First-principles data

HSE06 run on O on C's site with added H near the interface of nitrided SiO2 on the polar faces of 4H-SiC, 3.3 Å into 4H-SiC from interface 1, Si face (0001) of 4H-SiC against nitrided SiO2 (remark: one site in one model; not checked against measurements) finished: binding energy (positive if bound) relative to a free H atom (charge +2 before and after) = -0.71 eV, binding energy (positive if bound) relative to a free H atom (charge +1 before and after) = 2.34 eV, binding energy (positive if bound) relative to a free H atom (charge 0 before and after) = 1.77 eV, binding energy (positive if bound) relative to a free H atom (Fermi level at the VBM of 4H-SiC) = 0.87 eV, binding energy (positive if bound) relative to a free H atom (Fermi level at mid-gap of 4H-SiC) = 2.04 eV, binding energy (positive if bound) relative to a free H atom (Fermi level at the CBM of 4H-SiC) = 1.91 eV
r2SCAN run on N dangling bond (backed by two Si) with added H near the interface of Si3N4 on the polar faces of GaN, a-Si3N4/GaN(000-1) N-face, interface 2, 1.8 Å into the a-Si3N4 (remark: one site in one model; a lower structure may be missing; not checked against measurements) finished: binding energy (positive if bound) relative to a free H atom (Fermi level at mid-gap of GaN) = 4.41 eV, binding energy (positive if bound) relative to a free H atom (Fermi level at the CBM of GaN) = 3.23 eV
HSE06 run on N replacing O, plus added H, near the interface of an amorphous Al2O3 layer on amorphous InGaZn4O7, a-InGaZn4O7 side of interface 1, d = 2.2 Å (remark: one site in one model; includes a wider rearrangement of the stack; the passivant doesn't stay bonded at the defect; not checked against measurements) finished: binding energy (positive if bound) relative to a free H atom (charge +3 before and after) = 3.47 eV